First-principles data

r2SCAN+rVV10 gives hexagonal GaN(112̄0) on a monoclinic BiO₂(100) substrate a W_sep of 1.02 J/m2, a minimum interfacial distance of 2.00 angstrom and an interfacial dipole of 1.64 eV.
r2SCAN+rVV10 predicts that fcc Ag(111) on a hexagonal CdSe(0001)A substrate has a minimum interfacial distance of 2.86 angstrom and an interfacial dipole of 0.0515 eV.